We ran harmonic transition-state theory on optB88-vdW//rev-vdW-DF2 on scission of surface-bound Mo(C6H6)2 into surface-bound Mo(C6H6) and C6H6 on Mo(110) (remark: the same calculation in rev-vdW-DF2 missed its lab check on barriers; the path may rise further; only an estimate, as no saddle converged) and found that its log10 of the forward rate constant in s⁻¹ (200 °C) is 11.4, its log10 of the forward rate constant in s⁻¹ (300 °C) is 11.5, its log10 of the forward rate constant in s⁻¹ (400 °C) is 11.6, its log10 of the backward rate constant in s⁻¹ (300 °C, per site at unit coverages) is -17.1 and its log10 of the reaction probability per collision from the gas (300 °C) is 0.0.